First-principles data

DFT (r2SCAN) run on SrZnGe [P6₃/mmc, No. 194] finished: mass density = 5.11 g cm⁻³, E_compound − E_competing phases = -82 meV/atom, E_coh = 3.01 eV per atom, density of states at the Fermi level = 0.14 per eV per atom
DFT (r2SCAN) run on CaRu2Ge2 [Fddd] finished: mass density = 6.61 g cm⁻³, E_compound − E_competing phases = 37 meV/atom, E_coh = 5.01 eV per atom, density of states at the Fermi level = 0.20 per eV per atom
r²SCAN+rVV10 run on LaIr [Cmcm, No. 63] finished: mass density = 11.64 g cm⁻³, E_compound − E_competing phases = 47 meV/atom, E_coh = 6.61 eV per atom, density of states at the Fermi level = 0.20 per eV per atom
r²SCAN+rVV10 run on Pb₁₅GdAsS₁₅ [R3̄m, No. 166] finished: mass density = 7.56 g cm⁻³, E_compound − E_competing phases = 11 meV/atom, E_coh = 3.86 eV per atom
r²SCAN+rVV10 run on MnPd₃Te₈ [C2/m, No. 12] finished: mass density = 7.74 g cm⁻³, E_compound − E_competing phases = 18 meV/atom, E_coh = 3.42 eV per atom, density of states at the Fermi level = 0.48 per eV per atom
r²SCAN+rVV10 run on Rb₃BiO [Cm, No. 8] finished: mass density = 4.52 g cm⁻³, E_compound − E_competing phases = 12 meV/atom, E_coh = 2.53 eV per atom
DFT (r2SCAN) run on Hf2Zr3Si3 [P63/mcm] finished: mass density = 7.85 g cm⁻³, E_coh = 6.32 eV per atom, density of states at the Fermi level = 0.408 per eV per atom
DFT (r2SCAN) run on Zr₂Be₂Cl [P6₃/mmc, No. 194] finished: mass density = 4.97 g cm⁻³, E_coh = 4.74 eV per atom, density of states at the Fermi level = 0.393 per eV per atom
DFT (r2SCAN) run on Ag₃Po₂ [Immm, No. 71] finished: mass density = 9.70 g cm⁻³, E_compound − E_competing phases = 90 meV/atom, E_coh = 2.51 eV per atom, density of states at the Fermi level = 0.33 per eV per atom
r²SCAN+rVV10 run on YAg₅Te₄ [P2/c, No. 13] finished: mass density = 7.32 g cm⁻³, E_compound − E_competing phases = 41 meV/atom, E_coh = 3.44 eV per atom
DFT (r2SCAN) run on Sr3Ce2O6 [C2/m] finished: mass density = 5.31 g cm⁻³, E_compound − E_competing phases = 100 meV/atom, E_coh = 5.95 eV per atom
DFT (r2SCAN) run on KAg₃Zn₂Cl₈ [P4̄3m, No. 215] finished: mass density = 3.81 g cm⁻³, E_coh = 2.77 eV per atom
DFT (r2SCAN) run on CaY₄AgAlBi [Fmmm, No. 69] finished: mass density = 5.53 g cm⁻³, E_coh = 3.92 eV per atom, density of states at the Fermi level = 0.698 per eV per atom
HSE06+D3 run on AgPt₁₇S₃₆ [P3̄m1, No. 164] finished: mass density = 8.43 g cm⁻³, E_compound − E_competing phases = 39 meV/atom
DFT (r2SCAN) run on Ti₂TaSn₂C₂ [R3̄m, No. 166] finished: mass density = 8.47 g cm⁻³, E_coh = 6.21 eV per atom, density of states at the Fermi level = 0.327 per eV per atom
DFT (r2SCAN) run on Sn(SeO₃)₂ (tin(IV) selenite) [Pa3̄, No. 205] finished: mass density = 4.44 g cm⁻³, E_compound − E_competing phases = -46 meV/atom, E_coh = 3.93 eV per atom; vs observed: density = 4.534 g/cm³ (α, cubic, single crystal, calculated from X-ray cell)